{"compound": "(101) surface of α-cristobalite SiO₂ with a single-silanol density of 4.9 nm⁻²", "system": "Co atom (in a molecule with no bond to the surface; bonded to 7 C) of intact adsorbed CoCp(CO)2, coverage 0.61 per nm²", "method": "r²SCAN+rVV10", "shortest Co–C bond [Å]": 1.71, "max. Co-C bond distance [Å]": 2.09, "z − z(top heavy atom of the adsorbate-free surface) [Å]": 2.3}
{"compound": "non-crystalline InGaZnO₄", "system": "H atom (neighbours Zn at 1.63 Å (which has 3 O), In at 2.09 Å (5 O), In at 2.44 Å (5 O); nearest O at 2.63 and 2.75 Å) at an O vacancy holding one H (charge +1; as H on metal; the missing O was bonded to 3 In and 1 Zn; nearest metals Zn at 1.8 Å, In at 2.2 Å, In at 2.3 Å, In at 2.5 Å and Zn at 3.0 Å)", "method": "HSE06 on r²SCAN geometries", "remark": "such values missed their lab check, which had only other elements; a learned potential made the glass", "²H NMR quadrupolar coupling parameter C_Q [MHz]": 0.054, "quadrupolar asymmetry": 0.45}
{"compound": "monoclinic hafnium oxide", "system": "F_O-Fᵢ pair, charge +1, spin 1/2, on the O site with 3 Hf at a mean 2.08 Å, about C1 symmetry, nucleus: O with 1 F at 2.13 Å, 3 Hf at 2.16 to 2.22 Å and 1 O at 2.22 Å, with the most spin", "method": "HSE06", "remark": "a lower, rearranged state exists", "¹⁷O HFC principal value Aii (lowest in magnitude) [MHz]": 47.2, "intermediate-magnitude principal value of the ¹⁷O hyperfine tensor [MHz]": 47.7, "oxygen-17 hyperfine interaction tensor eigenvalue farthest from zero [MHz]": -294, "A_iso^core(¹⁷O) [MHz]": 97.8}
{"compound": "amorphous Al2O3", "system": "reaction Al-O + H2O → Al-OH + H-O of one molecule with one Al-O bond, at one 1.79 Å bond picked as typical, with the attacked Al bonded to 4 O, and the leaving O to 3 Al at angles of 125° and 134° to the bond", "method": "r²SCAN+rVV10", "remark": "barely checked against measurements; a learned potential made the glass; other bonds change too; probably about 0.2 eV too low, to judge by coupled cluster on molecules; the search is unsure in glasses with a metal; the attacked bond doesn't fully break", "saddle-point energy (isolated molecule + pristine glass taken as zero) [eV]": 2.15}